Formula	Symmetry	System	Functional	Remark	Result
GeGaSbTe4	R3m, No. 160	two-dimensional (2D) nanosheet, thickness of 2 layers	rev-vdW-DF2	doubtful	work function Φ 5.06 eV
Ge4Te3Se	-	Sb(Te) center (site 2 of 2) in a sheet, 16.7% Sb-doped	HSEsol	-	theoretical largest gap near E_F 0.750 eV; theoretical E_LUMO − E_HOMO 0.000 eV
SrCu2As2 (1 0 0) surface	I4/mmm, No. 139	8.3-Å-thick slab	PBEsol	-	surface energy per unit area 0.88 J/m2
tetragonal WSi2 (1 1 0) surface	-	6.9-Å-thick slab	PBE	-	surface energy per unit area 2.25 J/m2
CdI2-type FeI2	-	two-dimensional (2D) nanosheet, 1-layer-thick film	rev-vdW-DF2	-	work function Φ 5.14 eV
Zn4SO3	P-43m, No. 215	Va(O)^{0} center, 32-atom host supercell, chemical potentials taken from the elemental phases	PBE	-	formation enthalpy 3.71 eV
Cs2AgCuO2	C2/m	(010) surface, 5.9 Å film	PBE	-	ionization potential (IP) 2.18 eV
ZnSiO3 (0 0 1) surface	C2/m, No. 12	16.6-Å-thick slab	PBEsol	-	surface energy per unit area 0.76 J/m2